Q: What does rev-vdW-DF2 give for a vacancy of Si in free-standing monolayer MoSi2N4 (remark: a carrier spreads over the cell; such values missed their lab check)?
A: The transition level above valence band (0/-1) is 0.14 eV, the transition level below conduction band (0/-1) is 1.62 eV and the transition level relative to the vacuum level (0/-1) is -5.44 eV.